Compound & Symmetry & Method & Remark & ΔE_mix vs. R-3m Hf3C2 and R-3m Nb3C2 [meV/atom] \\
\hline
Hf8NbC6 & #12 & r2SCAN meta-GGA & doubtful: it includes the strain energy of another functional's geometry & 6.915 \\
Hf2Nb7C6 & #1 & r2SCAN meta-GGA & doubtful: it includes the strain energy of another functional's geometry & -26.61 \\